First-principles data

the reaction AlFI* → AlI* + F* on Al-terminated Al3Ta(110) by rev-vdW-DF2 (remark: this method missed its lab check) => activation energy (Ea) relative to the adsorbed reactant state 0.66 eV
reaction Ni(CO)* → Ni* + CO* on Ni/Si-terminated NiSi(111) precovered with 13.0 Si per nm², 1.16 nm² cell by r2SCAN+rVV10//rev-vdW-DF2 (remark: the same calculation in rev-vdW-DF2 missed its lab check on clean surfaces' barriers; only an estimate, as no saddle converged) => activation energy (Ea) relative to the adsorbed reactant state 1.61 eV, reverse barrier referenced to the products adsorbed separately 0.49 eV, ΔEa,app (covered − clean), with gas-phase reference states 0.98 eV
reaction (EtCp)* → cyclo[C(CHCH3)CHCHCHCH]* + H* on Al/Co-terminated CoAl(110) by r2SCAN+rVV10//rev-vdW-DF2 (remark: the same calculation in rev-vdW-DF2 missed its lab check; the slab's lower magnetic state isn't used) => activation energy (Ea) relative to the adsorbed reactant state 0.15 eV
reaction Ru(C6H6)(chd)* → Ru(cyclo[CCHCHCHCHCH])(chd)* + H* on Ru(0001) precovered with 10.1 H per nm², 1.59 nm² cell, chd: 1,3-cyclohexadiene by r2SCAN+rVV10//rev-vdW-DF2 (remark: the same calculation in rev-vdW-DF2 missed its lab check on clean surfaces' barriers; the search may have missed a lower arrangement of the layer) => activation energy (Ea) relative to the adsorbed reactant state 0.81 eV, ΔEa,app (covered − clean), with gas-phase reference states 0.39 eV
the reaction SiOH* → OH* + Si* on W(110) by rev-vdW-DF2 (remark: this method missed its lab check) => activation energy (Ea) relative to the adsorbed reactant state 0.80 eV
the reaction Ta(NH)Br3* → TaNBr3* + H* on N-terminated ε-TaN(10-11) by optB88-vdW//rev-vdW-DF2 (remark: the same calculation in rev-vdW-DF2 missed its lab check) => activation energy (Ea) relative to the adsorbed reactant state 0.61 eV
CCHCC* → CHC* + C2* on Co(0001) by r2SCAN+rVV10//rev-vdW-DF2 (remark: the same calculation in rev-vdW-DF2 missed its lab check; its magnetic state may differ from rev-vdW-DF2's) => activation energy (Ea) relative to the adsorbed reactant state 1.17 eV
CH₂C(a) → CH₂(a) + C(a) on the iridium (111) surface by rev-vdW-DF2 (remark: this method missed its lab check; further bonds break past the saddle) => activation energy (Ea) relative to the adsorbed reactant state 1.86 eV
cyclo[CH₂CH₂CH₂CH₂CH₂CH]_ads → cyclo[CH₂CH₂CH₂CH₂CHCH]_ads + H_ads at the rhodium (111) surface by r2SCAN+rVV10//rev-vdW-DF2 (remark: the same calculation in rev-vdW-DF2 missed its lab check; the slab's lower magnetic state isn't used) => activation energy (Ea) relative to the adsorbed reactant state 0.50 eV
SiH₂N(CH₃)₂_ads → SiHN(CH₃)₂_ads + H_ads on silicon-terminated Mo₅Si₃(110) by r2SCAN+rVV10//rev-vdW-DF2 (remark: the same calculation in rev-vdW-DF2 missed its lab check; the barrier may be too low, as DFT didn't follow the whole path) => activation energy (Ea) relative to the adsorbed reactant state 0.68 eV
reaction Ru(acac)3* → Ru(CH3C(O)CC(CH3)O)(acac)2* + H* on Ru/Si-terminated CsCl-type RuSi(110), acac: acetylacetonate by optB88-vdW//rev-vdW-DF2 (remark: the same calculation in rev-vdW-DF2 missed its lab check; the barrier may be too low, as DFT didn't follow the whole path) => activation energy (Ea) relative to the adsorbed reactant state 0.88 eV, TS energy vs. gas-phase reactant -0.44 eV
SiBr₂CH₃_ads → SiBrCH₃_ads + Br_ads on silicon-terminated Mo₃Si(110) by rev-vdW-DF2 (remark: this method missed its lab check) => activation energy (Ea) relative to the adsorbed reactant state 0.21 eV